Calculated properties

Within r2SCAN+U fit to orders, mean field, cubic perovskite TlMnCl3 (Pm-3m) (transition: Néel) is found to have a T_N^MF (total-energy mapping) of 152 K.